DFT results

[transition-state theory on rev-vdW-DF2//r2SCAN+rVV10] amorphous TiO2 film surface with an areal OH density of 4.1/nm², reaction O-[C6H11]* + HfCl4 → O-HfCl3* + [C6H11]Cl at a full inhibitor layer of 3-hexyne (bound by hexyne + H* → C6H11*; 2.7 per nm²), less one molecule per cell,, cell footprint 1.46 nm², gas pressure set to 10 Pa (remark: not checked against measurements; from a constrained structure, not a true saddle; one patch of a glass that a learned potential made; the separated products may be too high; with estimated vibrations): log10 of the net rate per site in s⁻¹ at 150 °C, ignoring competing reactions = -12.1, log10 of the net rate per site in s⁻¹ at 250 °C, ignoring competing reactions = -7.3, log10 of the net rate per site in s⁻¹ at 350 °C, ignoring competing reactions = -4.0
[r2SCAN] β-molybdenum monoboride in Cmcm, #63 (remark: not checked against measurements): product of bulk resistivity and electron mean free path for current along a, with constant mean free path = 9.13 ×10⁻¹⁶ Ω m², (ρ₀λ)_b, constant mean free path = 7.88 ×10⁻¹⁶ Ω m², ρλ along the c axis at constant λ = 5.68 ×10⁻¹⁶ Ω m², direction-averaged ρ₀λ product (constant mean free path approximation) = 7.27 ×10⁻¹⁶ Ω m²
[r2SCAN+rVV10] Hf single atom on pristine 1H-phase WSe2 monolayer, free-standing, adatom at its adsorption site, supercell with 81 sheet atoms: highest occupied eigenvalue aligned to the electrostatic vacuum potential on the atom's side = -3.86 eV, energy of the lowest unoccupied state referenced to the atom-side vacuum level = -3.55 eV
[r2SCAN+rVV10] alpha-cristobalite SiO2 (101) surface carrying 4.9 × 10¹⁴ single silanols/cm², band of the Si-O stretch of OH bonded to Si (mixed with the motion of the slab's own bonds; the 3rd highest in wavenumber of 3 such; one mode per cell) at the reacting site after the step O-H* + Si(nPr)(OMe)3 → O-Si(nPr)(OMe)2* + MeOH, simulation cell of 1.6 nm² (remark: the product may have lower forms): ⟨d⟩ of the stretching bonds = 1.631 Å, bond-parallel Cartesian force constant k∥ between the two bonded atoms = 25.8 eV/Å², contribution of the assigned motion to the band = 77 %